Simulation summary

initially bare TiN(100), then modified (N replaced by 3 F: 2.8 per nm²), recoil ejection of TiF4 from the surface, kick along the outward normal to the group TiF4 as a whole with ligands that it shared with its neighbours, which has 1 Ti-N and 4 F-Ti bonds to the surface and whose Ti lies 0.20 Å below the highest atom, 0.71 nm² cell at 0 K / PBEsol on r2SCAN geometries (remark: not checked against measurements) / energy cost of removing a neutral TiF4 group with both fragment and surface held rigid: 7.85 eV
Cl-for-OH exchanged (5.4 nm⁻²) reconstructed amorphous Al2O3 with OH, recoil ejection of AlCl2 from the surface, AlCl2 launched as a whole along the outward normal, its Al having 2 bonds to surface O and lying 1.77 Å below the outermost atom, 1.11 nm² surface cell, T = 0 K / PBEsol on r2SCAN geometries (remark: not checked against measurements; a learned potential made the glass) / energy cost of removing a neutral AlCl2 group with both fragment and surface held rigid: 7.67 eV